Simulation summary

Formula & Symmetry & Method & Mean K Bader volume [Å3] & Mean Dy Bader volume [Å3] & Mean Bi Bader volume [Å3] & Mean Te Bader volume [Å3] \\
\hline
K2DyBiTe4 & P2/m & r2SCAN+rVV10 & 22.5 & 18.1 & 26.3 & 48.9 \\